{"compound": "a-InGaO (In:Ga = 3:1)", "system": "O atom (of a hydroxyl; neighbours In at 2.08 Å (which has 5 O), In at 2.19 Å (6 O); H at 0.970 Å; 0.97 Å from the defect) at interstitial H (charge +1; as a hydroxyl; nearest metals In at 2.6 Å, In at 2.6 Å, Ga at 2.8 Å, In at 2.8 Å and In at 3.2 Å), broadened by 1 eV, energy scale aligned to the experimental peak of ZnO", "method": "r2SCAN with a full core hole", "remark": "such values missed their lab check; a learned potential made the glass; includes a lasting rearrangement of the glass", "O K-edge XANES onset energy at σ = 0.25 Mb [eV]": 533.25, "normalized first moment of the O K-edge XAS spectrum over 528–548 eV [eV]": 539.04, "X-ray absorption peak energy Ep (O K edge, 1st of 3 peaks) [eV]": 535.1, "O K-edge absorption peak energy (2nd of 3 peaks) [eV]": 538.4, "photon energy at the 3rd of 3 O K-edge absorption maxima [eV]": 544.1}
{"compound": "a-InGaO (In:Ga = 1:1)", "system": "O atom (of those within 4 Å) whose 1s level changes most at an O vacancy (charge +2)", "method": "r2SCAN with a full core hole", "remark": "such values missed their lab check; a learned potential made the glass; some sites include a lasting rearrangement of the glass", "O K-edge XAS onset energy averaged over 16 sites (at a cross section of 0.25 Mb, broadened by 1 eV, aligned to the experimental ZnO peak) [eV]": 531.97, "O K-edge XAS leading-edge position at a cross section of 0.25 Mb, minimum over 16 absorbing sites, with 1 eV broadening and energies calibrated to the measured ZnO peak [eV]": 531.00, "O K-edge XANES onset energy (maximum across 16 sites, 0.25 Mb cross-section criterion, 1 eV broadening, energy scale aligned with the measured ZnO peak) [eV]": 532.62, "1σ(E_onset) for O K-edge absorption over 16 sites [eV]": 0.45, "site-averaged oxygen K-edge X-ray absorption onset for the 4 atoms bound to 2 indium and 1 gallium (taken at 0.25 Mb after 1 eV broadening and calibration to the experimental peak of ZnO) [eV]": 531.67, "site-averaged oxygen K-edge X-ray absorption onset for the 6 atoms bound to 1 indium and 2 gallium (taken at 0.25 Mb after 1 eV broadening and calibration to the experimental peak of ZnO) [eV]": 532.24}
{"compound": "amorphous indium gallium zinc oxide with an atomic ratio of In:Ga:Zn = 1:3:2", "system": "O atom (of a hydroxyl; neighbours Zn at 1.94 Å (which has 4 O), Zn at 1.98 Å (4 O), Zn at 2.16 Å (4 O); H at 0.998 Å; 1.0 Å from the defect) at interstitial H (charge +1; as a hydroxyl; nearest metals Zn at 2.2 Å, Zn at 2.4 Å, Ga at 2.4 Å, Zn at 2.5 Å and Zn at 2.5 Å), broadened by 1 eV, energy scale aligned to the experimental peak of ZnO", "method": "r2SCAN with a full core hole", "remark": "such values missed their lab check; a learned potential made the glass", "O K-edge XANES onset energy at σ = 0.25 Mb [eV]": 533.88, "normalized first moment of the O K-edge XAS spectrum over 528–548 eV [eV]": 539.90, "X-ray absorption peak energy Ep (O K edge, 1st of 3 peaks) [eV]": 535.6, "O K-edge absorption peak energy (2nd of 3 peaks) [eV]": 538.5, "photon energy at the 3rd of 3 O K-edge absorption maxima [eV]": 540.7}
{"compound": "amorphous indium gallium zinc oxide with an atomic ratio of In:Ga:Zn = 1:3:6", "system": "O atom (neighbours Ga at 1.84 Å (which has 4 O), Ga at 1.87 Å (5 O), Zn at 1.92 Å (4 O)), defect-free, melt-quenched sample 4, broadened by 1 eV, energy scale aligned to the experimental peak of ZnO", "method": "LAK with a full core hole on r2SCAN geometries", "remark": "such values missed their lab check; a learned potential made the glass", "O K-edge XANES onset energy at σ = 0.25 Mb [eV]": 532.65, "normalized first moment of the O K-edge XAS spectrum over 528–548 eV [eV]": 538.62, "X-ray absorption peak energy Ep (O K edge, 1st of 2 peaks) [eV]": 537.3, "O K-edge absorption peak energy (2nd of 2 peaks) [eV]": 542.1}
{"compound": "amorphous InGaZnO4 (cooled at 270 K/ps)", "system": "O atom (neighbours Ga at 1.80 Å (which has 4 O), Ga at 1.85 Å (4 O), In at 2.24 Å (6 O)), defect-free, quenched sample 2, 1 eV broadening, energy scale calibrated to ZnO's measured peak", "method": "r2SCAN with half a core hole", "remark": "such values missed their lab check; a learned potential made the glass", "O K-edge XANES onset energy at σ = 0.25 Mb [eV]": 532.58, "normalized first moment of the O K-edge XAS spectrum over 528–548 eV [eV]": 538.94, "X-ray absorption peak energy Ep (O K edge, 1st of 2 peaks) [eV]": 535.1, "O K-edge absorption peak energy (2nd of 2 peaks) [eV]": 540.9}
{"compound": "amorphous In2O3", "system": "O atom (neighbours In at 2.06 Å (which has 6 O), In at 2.11 Å (6 O), In at 2.17 Å (5 O)), defect-free, melt-quenched sample 3, broadened by 1 eV, energy scale aligned to the experimental peak of ZnO", "method": "r2SCAN with a full core hole", "remark": "such values missed their lab check; a learned potential made the glass", "O K-edge XANES onset energy at σ = 0.25 Mb [eV]": 531.03, "normalized first moment of the O K-edge XAS spectrum over 528–548 eV [eV]": 538.38, "X-ray absorption peak energy Ep (O K edge, 1st of 3 peaks) [eV]": 533.1, "O K-edge absorption peak energy (2nd of 3 peaks) [eV]": 537.6, "photon energy at the 3rd of 3 O K-edge absorption maxima [eV]": 540.2}
{"compound": "amorphous indium gallium zinc oxide with an atomic ratio of In:Ga:Zn = 3:1:2", "system": "O atom (neighbours Zn at 1.93 Å (which has 5 O), In at 2.10 Å (6 O), In at 2.16 Å (5 O), In at 2.21 Å (5 O)), defect-free, melt-quenched sample 3, broadened by 1 eV, energy scale aligned to the experimental peak of ZnO", "method": "r2SCAN with half a core hole", "remark": "such values missed their lab check; a learned potential made the glass", "O K-edge XANES onset energy at σ = 0.25 Mb [eV]": 531.77, "normalized first moment of the O K-edge XAS spectrum over 528–548 eV [eV]": 538.94, "X-ray absorption peak energy Ep (O K edge, 1st of 4 peaks) [eV]": 533.3, "O K-edge absorption peak energy (2nd of 4 peaks) [eV]": 535.1, "photon energy at the 3rd of 4 O K-edge absorption maxima [eV]": 544.2, "O K-edge XAS peak position (4th of 4 peaks) [eV]": 547.5}
{"compound": "amorphous Ga2O3", "system": "O atom (neighbours Ga at 1.82 Å (which has 4 O), Ga at 1.98 Å (5 O), Ga at 2.00 Å (5 O)), defect-free, melt-quenched sample 4, broadened by 1 eV, energy scale aligned to the experimental peak of ZnO", "method": "LAK with a full core hole on r2SCAN geometries", "remark": "such values missed their lab check; a learned potential made the glass", "O K-edge XANES onset energy at σ = 0.25 Mb [eV]": 532.22, "normalized first moment of the O K-edge XAS spectrum over 528–548 eV [eV]": 539.04, "X-ray absorption peak energy Ep (O K edge, 1st of 4 peaks) [eV]": 533.7, "O K-edge absorption peak energy (2nd of 4 peaks) [eV]": 536.9, "photon energy at the 3rd of 4 O K-edge absorption maxima [eV]": 540.9, "O K-edge XAS peak position (4th of 4 peaks) [eV]": 546.3}